First-principles data

Formula & Case & Functional & Remark & ω$_{harm}$ [cm⁻¹] & Harmonic frequency with H replaced by D [cm⁻¹] \\
\hline
α-cristobalite SiO2(101) with 4.9 single silanols per nm² & band of the O-H stretch of hydrogen-bonded OH bonded to La and Si (the lower in wavenumber of 2 such; one mode per cell) at the reacting site before the step La-O-H* + Hf(NMe2)4 → La-O-Hf(NMe2)3* + HNMe2 (earlier: LaCp3 binds at O-H and loses Cp as CpH, then H2O replaces the grafted group's Cp with OH, releasing CpH (twice)), 1.6 nm² cell & r²SCAN+rVV10 & such values missed their lab check in r2SCAN+rVV10; other bonds also changed, which the equation doesn't show & 2982 & 2178 \\